DFT results

We ran MACE-MPA-0 (machine-learned potential) on ordered Al0.25In0.75GaO3 (P-3m1) and found that its bulk modulus B_0 is 165 GPa. When a neutral O vacancy (site 2 of 2) in CsRbOs4O12 (I-4m2) (36-atom cell) is calculated with PBEsol, the average outward displacement of the defect's nearest neighbors is 0.199 Å and the largest host-atom relaxation distance is 0.282 Å. We ran PBE on a neutral In vacancy in Ag6InSn (P4/mmm) (32-atom cell) (remark: doubtful) and found that its density of states within about 0.4 eV of the Fermi energy is 0.275 states/eV per atom. We ran LDA on a sheet of Janus SnSSe (P3m1) (4 layers) and found that its orientationally averaged effective hole mass (harmonic average) is 0.451 m_0.